Simulation summary

nickel orthosilicate (Ni₂SiO₄) (Fd3̄m, No. 227)
functional: AM05+SOC
net magnetization: 0.57 μB per atom

BaPtSn₃ (I4mm, No. 107), in the BaPtGe₃ lattice
functional: DFT-r2SCAN
ρ × λ parallel to the c axis: 21.70 10⁻¹⁶ Ω m²

Mg₄TeSe₃ (Pm3̄m, No. 221), +2% (111) biaxial strain, out-of-plane dimension fixed
functional: DFT-PBEsol
lowest Γ-point phonon frequency excluding acoustic modes (imaginary reported as negative): 50.17 cm-1

LaAl₂Ge₂ (P3̄m1, No. 164)
functional: SevenNet-0 (machine-learned potential)
lowest Γ-point phonon frequency excluding acoustic modes (imaginary reported as negative): 70.01 cm-1

Ba2Pt3 (P-3m1)
functional: HISS
computed E_gap: 0.00 eV

H₂AlCl₅ (P1, No. 1)
functional: PET-OMAD-S+D3(BJ) (machine-learned potential)
volume per atom: 21.6 Å³ per atom

Sr₂LaNbO₆ (I4/m, No. 87)
functional: MS-B86bl
electron band mass: 0.89 m_0

Ta₂Co (I4/mcm, No. 140), under biaxial strain of -1% in the (110) plane
functional: r²SCAN+SOC
computed E_gap: 0.00 eV
lab value: unstrained Ta2Co (C16, I4/mcm): band gap 0 eV (a metal, no gap)

Mg₃ZnSi₂O₈ (R3̄m, No. 166)
functional: DFT-PBEsol
C33: 343.7 GPa
C44: 104.5 GPa
ν_VRH: 0.258
polycrystalline longitudinal elastic wave velocity vl: 9.045 km/s
polycrystalline transverse sound velocity: 5.164 km/s
elastic-constant Debye temperature TD: 807.3 K

SiGe (P6̄m2, No. 187), at a pressure of 6 GPa
functional: DFT-r2SCAN
lattice parameter a: 3.825 angstrom
c-axis length: 6.325 angstrom
theoretical density: 4.175 g/cm³
average nearest-neighbor distance ⟨dNN⟩: 2.333 angstrom
minimum first-shell coordination distance d_min of Si: 2.319 angstrom
longest Si–neighbour distance in the first coordination sphere: 2.348 angstrom

Ba₄Zn₂SbAsBi₂ (Cm, No. 8)
functional: PBE0
computed lowest direct band-gap energy E_dir: 1.238 eV

bismuth oxytelluride (Bi₂O₂Te) (I4/mmm, No. 139), +1% uniaxial strain parallel to [001]
functional: DFT-PBEsol
lowest Γ-point phonon frequency excluding acoustic modes (imaginary reported as negative): 53.25 cm-1